Simulation summary

Pt3ZrTeSe7 in No. 156, neutral Pt-site vacancy (site 3 of 3), 36-atom cell, from the pure elements
functional: rVV10
E_form: 2.39 eV

Cd2OS in No. 36, neutral S-site vacancy, 32-atom cell, from the pure elements
functional: r²SCAN
E_form: 2.19 eV

NbSnS2Se2 in P-3m1, neutral S interstitial, 24-atom cell, from the pure elements
functional: r²SCAN+D3(BJ)+SOC
E_form: 1.30 eV

Mg2IrAl3 in No. 166, neutral interstitial H, 24-atom cell, from the pure elements
functional: r²SCAN
E_form: 0.45 eV

In4Ga4P7As in No. 1, neutral P-site vacancy (site 3 of 7), 32-atom cell, from the pure elements
functional: PET-OMat-S (machine-learned potential)
E_form: 1.85 eV

TaSi7C8 in Cm, neutral Ta-on-Si antisite (site 7 of 7), 32-atom cell, from the pure elements
functional: GGA-PBEsol
E_form: 2.81 eV

Mg2ZnN2 in No. 12, neutral Mg-on-Zn antisite defect, 40-atom cell, from the pure elements
functional: PET-MAD-S 1.6 (machine-learned potential)
E_form: -0.88 eV

Zr4AuSnC2 in P-6m2, neutral C interstitial, 32-atom cell, from the pure elements
functional: AM05
remark: doubtful: it includes the strain energy of another functional's geometry
E_form: 0.85 eV